First-principles data

formula	symmetry	system	functional	remark	surface formation energy [J/m²]
(01-18)-oriented CuPt-ordered GaAlAs2 surface	R3m, No. 160	-	DFT (r2SCAN)	-	0.79
(310)-oriented NaAg4F5 surface	I4/m, No. 87	-	r2SCAN+rVV10	-	0.57
(111)-oriented Fe3Co7 surface	P4/mmm, No. 123	-	DFT (r2SCAN)	-	2.76
(10-1)-oriented Ti2SnO6 surface	C2/m, No. 12	-	DFT (r2SCAN)	-	0.94
MgPt	P213	(111) surface	DFT (r2SCAN)	-	1.41
(11-1)-oriented ZrWO4 surface	P2/c, No. 13	-	DFT (r2SCAN)	perhaps lowered by a distortion	0.73
(121)-oriented YMn2B6 surface	Immm, No. 71	-	DFT (r2SCAN)	-	2.18
(51-1)-oriented Sn5Se6 surface	C2/m, No. 12	-	r2SCAN+rVV10	-	0.35
Hf3TiN4	Cmmm	(100) surface	DFT (r2SCAN)	-	1.62
K2ZnSiTe4	I-42m	(100) surface	DFT (r2SCAN)	-	0.22
Ta2Be	I4/mcm	(321) surface	DFT (r2SCAN)	-	3.09
(130)-oriented V2MnSi6 surface	C222, No. 21	-	DFT (r2SCAN)	-	1.94
Rb2AsCl5	I4mm	(312) surface	r2SCAN+rVV10	-	0.21
Ba2Ru2O7	Ima2	(100) surface	DFT (r2SCAN)	-	0.80
(111)-oriented Ti2TaSi2 surface	P4/mbm, No. 127	-	DFT (r2SCAN)	-	2.46
(001)-oriented CaCoN surface	P42/mmc, No. 131	-	DFT (r2SCAN)	may be polar	1.70
K2NHS2O6	C2/c	(010) surface	DFT (r2SCAN)	perhaps lowered by a distortion	0.22
(211)-oriented SrLa2Te4 surface	I-42d, No. 122	-	DFT (r2SCAN)	-	0.51
ZrMnAl	Amm2	(110) surface	DFT (r2SCAN)	-	1.82
(20-21)-oriented Mg14GaAl surface	P-6m2, No. 187	-	DFT (r2SCAN)	-	0.72
AuGa	Pnma	(110) surface	DFT (r2SCAN)	-	0.84
Li5Ni2Fe5O12	P2/m	(10-1) surface	r2SCAN+U	may be polar	0.99
(110)-oriented LuNiC2 surface	Cm, No. 8	treated as non-magnetic	DFT (r2SCAN)	-	1.62
(100)-oriented Rb2Pb2S3 surface	I213, No. 199	-	r2SCAN+rVV10	may be polar	0.36
Ti3NbIn2N2	P3m1	(0001) surface	DFT (r2SCAN)	-	1.84
(10-14)-oriented Zr3TiFe8 surface	R3m, No. 160	-	DFT (r2SCAN)	-	2.52
Fe3Co	P4/mmm	(111) surface	DFT (r2SCAN)	-	2.65
(130)-oriented Sc4SnS2 surface	Cmcm, No. 63	-	DFT (r2SCAN)	-	0.83
(210)-oriented CaMo2O4 surface	Fd-3m, No. 227	-	r2SCAN+U	-	1.65
(001)-oriented TiGa2 surface	I41/amd, No. 141	-	DFT (r2SCAN)	-	1.36
(001)-oriented ZnSiBi2 surface	I-42d, No. 122	-	r2SCAN+rVV10	-	0.64
(341)-oriented Cs4InI5 surface	P4, No. 75	-	r2SCAN+rVV10	-	0.23